crystal & space group & system & experiment & theory & remark & result \\
\hline
PdNiGe & P4/nmm & (100)-oriented surface, 5.5 Å thin film & - & RPBE & - & D(E) averaged from about 0.2 eV below to about 0.2 eV above E$_F$ 0.505 states/eV per atom \\
ZnCd4HgS6 & Pm & - & - & rev-vdW-DF2 & - & m$_e$* 0.08 m_e \\
Al4InGaSe6 & - & sheet & - & PBEsol & - & computed electronic band gap 2.03 eV \\
Y2ScAlN4 & R3m & C substituting for N (next to 3 Al and 3 Y), 1 in 16 & - & PBE & - & total spin magnetic moment of the cell 0.969 μB; maximum site-projected spin moment 0.259 μB \\
monoclinic NaOH & - & - & - & PBEsol & - & minimum nearest-neighbour distance 0.978 Å \\
Al$_2$InB$_3$SbAs$_5$ & Cm & - & - & PET-OMat-S (machine-learned potential) & - & longitudinal wave velocity of the polycrystalline aggregate 5.388 km/s; transverse wave speed c$_T$ in a polycrystalline solid 3.146 km/s; θ$_D$ from the mean sound velocity 380.9 K \\
GeC$_3$ & P$\bar{4}$m2 & - & - & PBE & - & cell volume per atom 8.7 Å³/atom \\
PbSiC$_2$ & R3m & (11$\bar{2}$0)-oriented surface, 8.5 Å thin film & - & PBEsol & - & ⟨d$_{NN}$⟩ 1.947 Å; slab thickness between the outermost nuclei 8.040 Å; minimum nearest-neighbour distance 1.786 Å \\
Mg$_3$ZnSn$_2$Si$_2$O$_{12}$ & R3 & - & - & RPBE & - & computed electronic band gap 3.28 eV \\
SnGe$_3$ & P1 & - & - & r²SCAN & - & unit-cell parameter a 4.172 Å; cell parameter along the b axis 7.245 Å; c 11.10 Å \\
GeSi$_3$ & C2/m & (100)-oriented surface, H-terminated 19.0 Å slab & - & PBEsol & - & electron affinity 3.90 eV \\
CuO & P4$_2$/mmc & - & CuO (monoclinic, C2/c): formation enthalpy -155.2 kJ/mol (298 K) & WC & - & formation energy from the elements -0.59 eV atom⁻¹ \\
Y$_2$In$_2$Sc$_4$Al$_3$GaN$_{12}$ & C2 & - & - & PBE & - & formation energy from the elements -1.04 eV atom⁻¹ \\
orthorhombic LaScO3 & Pnma & Ti substituting for Sc, 25% Ti & - & PBEsol & - & total spin magnetic moment of the cell 1 μB; maximum site-projected spin moment 0.500 μB \\
Ti$_2$Mo$_5$ & C2/m & (100)-oriented surface, 9.8 Å thin film & - & PBEsol & - & surface energy 2.85 J/m^2 \\
Pd$_3$PtGe$_2$Si$_2$ & Pm & - & - & PBE & doubtful: it includes the strain energy of another functional's geometry & ΔE$_{mix}$ vs. Pmn21 Pd$_2$GeSi and Pmn21 Pt$_2$GeSi -9.722 meV atom⁻¹ \\
L12 CuNi$_3$ & - & (111)-oriented surface, 10.1 Å thin film & - & PBE & - & maximum site-projected spin moment 0.566 μB \\
ScTiN$_2$ & P4/mmm & - & - & optB88-vdW & - & D(E) averaged from about 0.4 eV below to about 0.4 eV above E$_F$ 0.304 states/eV per atom \\
Fe$_2$Ni & - & (10-10) film, t$_{film}$ ≈ 10 Å, surface ∥ parent {211}_cubic, outermost Fe → Ru & - & LDA & - & magnetization M 1.18 Bohr magnetons per atom \\
NiSi2 & Fm-3m & - & - & PW91 & - & D(E) averaged from about 0.4 eV below to about 0.4 eV above E$_F$ 0.285 states/eV per atom \\
Ca$_3$Ag$_3$As$_2$P & P$\bar{6}$2m & - & - & SevenNet-0 (machine-learned potential) & - & θ$_D$ from the mean sound velocity 242.9 K \\
Al$_{2}$GaInN$_{4}$(100) slab & #82 & 11.5 Å film & - & HSE06@PBE & - & IP 5.39 eV \\
Pt$_3$SeS$_5$ & P3m1 & $\mathrm{Va_{S}}^{0}$ (site 3 of 5), 36-atom host supercell & - & PBE+D3(BJ) & - & D(E) averaged from about 0.4 eV below to about 0.4 eV above E$_F$ 0.220 states/eV per atom \\
OsPt4 & R-3m & (10-11) surface, 7.1 Å film & - & r²SCAN & - & WF 5.57 eV \\